Calculations on the gas-phase reaction SiH3Me → SiH2Me + H with ωB97M-V//PBE0-D3(BJ) yield a bond dissociation energy at 298 K (as an enthalpy) of 390.9 kJ mol⁻¹, a reaction Gibbs free energy at 298 K and 1 bar of 353 kJ mol⁻¹, a reaction Gibbs free energy at 500 K and 1 bar of 326 kJ mol⁻¹ and a reaction Gibbs free energy at 700 K and 1 bar of 299 kJ mol⁻¹.
Calculations on the gas-phase reaction Ir(Me-amd)(C2H4)2 → Ir(Me-amd)(C2H4) + C2H4 (Me-amd: N,N'-dimethylacetamidinato) with r2SCAN-D4//PBE0-D3(BJ) (remark: not checked against measurements) yield a bond dissociation energy at 298 K (as an enthalpy) of 217.9 kJ mol⁻¹.
Calculations on the gas-phase reaction Al(NMe2)3 → Al(NMe2)2 + NMe2 with CCSD(T)//PBE0-D3(BJ) (remark: not checked against measurements) yield a bond dissociation energy at 298 K (as an enthalpy) of 390.0 kJ mol⁻¹.
Calculations on the gas-phase reaction Pb(NH2)2 → Pb(NH2) + NH2 with ωB97M(2)//PBE0-D3(BJ) (remark: not checked against measurements) yield a bond dissociation energy at 298 K (as an enthalpy) of 259.6 kJ mol⁻¹.
Calculations on the gas-phase reaction SiH2(NMe2)2 → SiH2(NMe2) + NMe2 with CCSD(T)//PBE0-D3(BJ) (remark: not checked against measurements) yield a bond dissociation energy at 298 K (as an enthalpy) of 390.8 kJ mol⁻¹.
With ωB97M(2)//PBE0-D3(BJ), we obtain for the gas-phase reaction AlCl2(dmae) → AlCl2 + dmae (dmae: 2-dimethylaminoethoxo) (remark: not checked against measurements) a bond dissociation energy at 298 K (as an enthalpy) of 603.2 kJ mol⁻¹.
With r2SCAN-D4//PBE0-D3(BJ), we obtain for the gas-phase reaction SnMe3(GeH3) → SnMe3 + GeH3 a bond dissociation energy at 298 K (as an enthalpy) of 254.9 kJ mol⁻¹.
Calculations on the gas-phase reaction Ga(SiMe3)Cl2 → GaCl2 + SiMe3 with ωB97M(2)//PBE0-D3(BJ) (remark: not checked against measurements) yield a bond dissociation energy at 298 K (as an enthalpy) of 309.0 kJ mol⁻¹.
Calculations on the gas-phase reaction AlMe2(CH2tBu) → AlMe2 + CH2tBu with ωB97M-V//PBE0-D3(BJ) (remark: not checked against measurements) yield a bond dissociation energy at 298 K (as an enthalpy) of 341.3 kJ mol⁻¹, a reaction Gibbs free energy at 298 K and 1 bar of 286 kJ mol⁻¹, a reaction Gibbs free energy at 500 K and 1 bar of 247 kJ mol⁻¹ and a reaction Gibbs free energy at 700 K and 1 bar of 208 kJ mol⁻¹.
With r2SCAN-D4//PBE0-D3(BJ), we obtain for the gas-phase reaction ZnHBr → ZnH + Br a bond dissociation energy at 298 K (as an enthalpy) of 397.1 kJ mol⁻¹.
Calculations on the gas-phase reaction SiEt(OMe)3 → Si(OMe)3 + Et with CCSD(T)//PBE0-D3(BJ) yield a bond dissociation energy at 298 K (as an enthalpy) of 389.5 kJ mol⁻¹.
Calculations on the gas-phase reaction SeH(OEt) → SeH + OEt with ωB97M(2)//PBE0-D3(BJ) (remark: not checked against measurements) yield a bond dissociation energy at 298 K (as an enthalpy) of 220.3 kJ mol⁻¹.